| formula | space group | theory | carbon 2p occupation number per atom | occupied C 2p band centre relative to the VBM [eV] | hydrogen 1s occupation number per atom | occupied H 1s band centre relative to the VBM [eV] | oxygen 2p occupation number per atom | occupied O 2p band centre relative to the VBM [eV] |
|---|---|---|---|---|---|---|---|---|
| C8H14ClNO | P21 | r2SCAN+rVV10 | 2.9 | -4.36 | 0.6 | -5.65 | 5.0 | -4.29 |